First-principles data

Cu2As (space group P4/nmm) was studied in r²SCAN+rVV10, where its width of the transparency window above the lowest plasmon equals 0.00 eV, its width of the hyperbolic energy window equals 0.00 eV, its CIE 1976 a,b chroma equals 28, its lightness index L* equals 65, its a* equals 19 and its CIELAB b* equals -21.
La2Te (space group I4/mmm) was studied in r²SCAN+rVV10, for the best-conducting or the mean polarisation (remark: above a zero of ε1 at 2.91 eV that is too damped to count), where its lowest plasmon energy for the most conductive or the average polarisation equals 11.91 eV.